4H-SiC, palladium dopant on a silicon site (Pd_Si), on the hexagonal site of Si, net spin 2 μB at charge 0 and 3 μB at charge -1
functional: r²SCAN + one-dimensional multiphonon theory with HSE06 coupling
remark: other routes probably dominate; such values missed their lab check badly, and real capture can be far faster
direct multiphonon capture cross-section at 300 K (electron capture at charge 0): 3.8e-21 cm²

zinc-blende Si0.5Ge0.5, selenium dopant on a silicon site (Se_Si), an ordered alloy, net spin 1 μB at charge +1 and 0 μB at charge 0
functional: DD-r²SCAN + one-dimensional multiphonon theory with HSE06 coupling
remark: from an extrapolated curve; other routes probably dominate; such values missed their lab check badly, and real capture can be far faster
direct multiphonon capture cross-section at 300 K (electron capture at charge +1): 9.6e-21 cm²

α-GaN, technetium on the gallium site, total spin moment of 1 μB in the +1 charge state and 0 μB in the 0 charge state
functional: r²SCAN + one-dimensional multiphonon theory with HSE06 coupling
remark: other routes probably dominate; depends on where the coupling is taken; such values missed their lab check badly, and real capture can be far faster
direct multiphonon capture cross-section at 300 K (electron capture at charge +1): 7.5e-17 cm²

monoclinic HfO2 (#14), nickel dopant on a hafnium site (Ni_Hf), net spin 2 μB at charge 0 and 1 μB at charge -1
functional: HSE06 + one-dimensional multiphonon theory
remark: the spin is unsure; the host also self-traps holes; from an extrapolated curve; near or past the s-wave limit, so it only shows fast capture; such values missed their lab check badly, and real capture can be far faster
direct multiphonon capture cross-section at 300 K (hole capture at charge -1): 3.2e-13 cm²
direct multiphonon capture cross-section at 150 K (hole capture at charge -1): 7.1e-13 cm²
direct multiphonon capture cross-section at 450 K (hole capture at charge -1): 1.9e-13 cm²
direct multiphonon capture coefficient at 300 K (hole capture at charge -1): 2.1e-06 cm³/s
activation energy of the capture cross-section near 300 K (hole capture at charge -1): -0.03 eV

sapphire (Al2O3), aluminum monovacancy (V_Al), net spin 1 μB at charge -2 and 0 μB at charge -3
functional: HISS + one-dimensional multiphonon theory with HSE06 coupling
remark: the carrier changes its orbital on the way; from an extrapolated curve; near or past the s-wave limit, so it only shows fast capture; depends on where the coupling is taken; such values missed their lab check badly, and real capture can be far faster
direct multiphonon capture cross-section at 300 K (hole capture at charge -3): 8.9e-14 cm²

alpha-quartz SiO2, interstitial copper (Cu_i), net spin 1 μB at charge 0 and 0 μB at charge -1, in a metastable form at charge -1
functional: DD-r²SCAN + one-dimensional multiphonon theory with HSE06 coupling
remark: one charge is never the lowest (negative U); from an extrapolated curve; such values missed their lab check badly, and real capture can be far faster
direct multiphonon capture cross-section at 300 K (electron capture at charge 0): 1.1e-15 cm²

β-Si3N4 (P63/m), Os on Si's site, net spin 1 μB at charge -1 and 0 μB at charge -2, in a metastable form at charge -1
functional: HISS + one-dimensional multiphonon theory with HSE06 coupling
remark: one charge is never the lowest (negative U); the spin is unsure; from an extrapolated curve; other routes probably dominate; such values missed their lab check badly, and real capture can be far faster
direct multiphonon capture cross-section at 300 K (hole capture at charge -2): 1e-18 cm²

sinoite (Si2N2O), oxygen monovacancy (V_O), net spin 1 μB at charge +1 and 0 μB at charge 0
functional: HSE06 + one-dimensional multiphonon theory
remark: one charge is never the lowest (negative U); such values missed their lab check badly, and real capture can be far faster
direct multiphonon capture cross-section at 300 K (hole capture at charge 0): 7.8e-15 cm²
direct multiphonon capture cross-section at 150 K (hole capture at charge 0): 1.1e-14 cm²
direct multiphonon capture cross-section at 450 K (hole capture at charge 0): 6.2e-15 cm²
direct multiphonon capture coefficient at 300 K (hole capture at charge 0): 5.9e-08 cm³/s
activation energy of the capture cross-section near 300 K (hole capture at charge 0): -0.01 eV

monoclinic ZrO2 (#14), tellurium dopant on an oxygen site (Te_O), on the O site with 4 Zr neighbours at a mean 2.21 Å, net spin 1 μB at charge +3 and 0 μB at charge +2, in a metastable form at charge +2
functional: HISS + one-dimensional multiphonon theory with HSE06 coupling
remark: it has rearranged away from the named sites; one charge is never the lowest (negative U); other routes probably dominate; such values missed their lab check badly, and real capture can be far faster
direct multiphonon capture cross-section at 300 K (electron capture at charge +3): 6.1e-20 cm²

GaP, ruthenium dopant on a gallium site (Ru_Ga), net spin 0 μB at charge +1 and 1 μB at charge 0
functional: HISS + one-dimensional multiphonon theory with HSE06 coupling
remark: other routes probably dominate; such values missed their lab check badly, and real capture can be far faster
direct multiphonon capture cross-section at 300 K (hole capture at charge 0): 7.4e-21 cm²

InGaZnO4 (P2/m), Ag on Ga's site, with its cations ordered, net spin 1 μB at charge -1 and 0 μB at charge -2
functional: r²SCAN + one-dimensional multiphonon theory with HSE06 coupling
remark: one charge would lose its carrier to a band; from an extrapolated curve; other routes probably dominate; depends on where the coupling is taken; such values missed their lab check badly, and real capture can be far faster
direct multiphonon capture cross-section at 300 K (hole capture at charge -2): 9.3e-16 cm²

hexagonal La2O3, zinc dopant on a lanthanum site (Zn_La), net spin 0 μB at charge -1 and 1 μB at charge -2
functional: HSE06 + one-dimensional multiphonon theory
remark: one charge is never the lowest (negative U); one vibration describes it poorly; from an extrapolated curve; other routes probably dominate; such values missed their lab check badly, and real capture can be far faster
direct multiphonon capture cross-section at 300 K (electron capture at charge -1): 2.3e-22 cm²
direct multiphonon capture cross-section at 450 K (electron capture at charge -1): 4.8e-21 cm²
direct multiphonon capture coefficient at 300 K (electron capture at charge -1): 2.7e-15 cm³/s
activation energy of the capture cross-section near 300 K (electron capture at charge -1): 0.23 eV

Ge, substitutional silver (Ag_Ge), net spin 2 μB at charge -1 and 1 μB at charge -2
functional: HISS + one-dimensional multiphonon theory with HSE06 coupling
remark: the spin is unsure; from an extrapolated curve; other routes probably dominate; such values missed their lab check badly, and real capture can be far faster
direct multiphonon capture cross-section at 300 K (electron capture at charge -1): 1.4e-21 cm²

beta-Ga2O3 (C2/m), As on O's site, on the O site with 3 Ga neighbours at a mean 1.91 Å, net spin 0 μB at charge +3 and 1 μB at charge +2, in a metastable form at charge +3
functional: r²SCAN + one-dimensional multiphonon theory with HSE06 coupling
remark: it has rearranged away from the named sites; one charge is never the lowest (negative U); from an extrapolated curve; near or past the s-wave limit, so it only shows fast capture; such values missed their lab check badly, and real capture can be far faster
direct multiphonon capture cross-section at 300 K (electron capture at charge +3): 1.1e-13 cm²

hafnon (HfSiO4), aluminum dopant on a silicon site (Al_Si), net spin 2 μB at charge +1 and 1 μB at charge 0
functional: HISS + one-dimensional multiphonon theory with HSE06 coupling
remark: the same atoms are lower as another defect; from an extrapolated curve; near or past the s-wave limit, so it only shows fast capture; such values missed their lab check badly, and real capture can be far faster
direct multiphonon capture cross-section at 300 K (hole capture at charge 0): 1.9e-15 cm²

diamond (C), substitutional fluorine (F_C), net spin 0 μB at charge +1 and 1 μB at charge 0
functional: r²SCAN + one-dimensional multiphonon theory with HSE06 coupling
remark: such values missed their lab check badly, and real capture can be far faster
direct multiphonon capture cross-section at 300 K (hole capture at charge 0): 2.8e-22 cm²